With r2SCAN, we obtain for a neutral Ag-on-Au antisite (next to 8 Ag and 4 Au) in Au3Ag2 in I4/mmm (25-atom cell, Ag-rich) a defect formation energy of -0.03 eV.
Calculations on TiCo2Al2 in I4/mmm with PBEsol+SOC yield a largest spin moment on one atom of 1.269 μB and a largest orbital moment on one atom, in size of 0.045 μB.
Calculations on Nb4Se3S3 in Pm with r2SCAN yield an energy of formation of -1.13 eV/atom.
With HSE06, we obtain for neutral interstitial Ga (Ga_i) in Ga2SSe2 in I4_1md (50-atom cell, from the pure elements) (remark: doubtful: it includes the strain energy of another functional's geometry) a defect formation energy of 1.92 eV.
With HSE06, we obtain for Co2PdSi2 in P4/mbm a density of states within about 0.2 eV of the Fermi level of 0.364 states/eV per atom.
With HSE06, we obtain for BaZrSiO5 in C2/c a computed widest gap near the Fermi level of 5.697 eV and a computed gap between filled and empty levels of 5.697 eV.
Calculations on Hf substituting for Zr in ZrTi2N3 in P-3m1 (1 in 8) with r2SCAN yield a density of states within about 0.4 eV of the Fermi level of 0.384 states/eV per atom.
Calculations on BaSnO3 (barium stannate) in R-3 with PBEsol yield a computed widest gap near the Fermi level of 2.840 eV and a computed gap between filled and empty levels of 2.840 eV. Experimentally, BaSnO3 (perovskite, Pm-3m) has a band gap of 3.1 eV.
With r2SCAN, we obtain for a P dopant on a Ti site (P_Ti) in tetragonal PTO (1 in 8) a largest spin moment on one atom of 0.115 μB.
Calculations on Pb substituting for Cu in Cu2CoSnSe4 in I-42m (1 in 8) with r2SCAN yield a substitution energy of 1.08 eV.
With HSE06, we obtain for a (10-11)-oriented surface of MgZn2N2 in P-3m1 (5.1 Å film) an ionization energy of 4.19 eV.
With optB88-vdW, we obtain for Cl substituting for Se (site 1 of 3) in Nb2W2S5Se3 in P1 (1 in 6) a density of states within about 0.4 eV of the Fermi level of 0.413 states/eV per atom.
With LDA, we obtain for a neutral Ni-on-Ti antisite defect (Ni_Ti) in TiNi2Al in P6_3/mmc (32-atom cell) a density of states within about 0.4 eV of the Fermi level of 0.706 states/eV per atom.
Calculations on a neutral In vacancy (site 3 of 3) in In5As2Sb3 in C2/m (30-atom cell, from the pure elements) with HSE06 (remark: doubtful: it includes the strain energy of another functional's geometry) yield a defect formation energy of 0.55 eV.
Calculations on TiSn3S2Se6 in Cm with HSE06+D3 yield a computed smallest direct gap of 1.389 eV.
Calculations on a (100)-oriented surface of V8AlGe2 in C2/m (10.8 Å film) with r2SCAN yield a density of states within about 0.2 eV of the Fermi level of 0.760 states/eV per atom.